* clean (111) surface of aluminum, surface Al atom (bonded to 2 Al, and to 3 F and Cl of the adsorbate; 1.9 Å above the adsorbate-free surface's top heavy atom) beside reacted ClF3 (split into Cl (on Al) and 3 × F (on Al)), adsorbed at a surface density of 0.91 × 10¹⁴ per cm²: RPBE ΔSCF on r2SCAN+rVV10 geometries (remark: its lab check passed, but had no case like this; other products may be lower) core-level Al 2p3/2 binding energy (from the Fermi level, calibrated to one measured line) 74.42 eV, core-level Al 2p3/2 binding-energy shift (relative to the substrate's own line) 1.78 eV
* a-Al2O3 functionalized with OH at 7.2 groups/nm², surface Al atom (bonded to 5 O, and to N of the adsorbate; 1.9 Å below the adsorbate-free surface's top heavy atom) beside intact adsorbed (3-aminopropyl)triethoxysilane, adsorbed at a surface density of 0.45 × 10¹⁴ per cm²: HSE06 ΔSCF on r2SCAN+rVV10 geometries (remark: its lab check passed, but had no case like this; one small patch, and a learned potential made the glass; the surface is metastable, as it has a lower form; its calibration, in a metal, may not carry over) core-level Al 2p3/2 binding energy (from the vacuum level of the adsorbate-free surface, calibrated to one measured line) 79.55 eV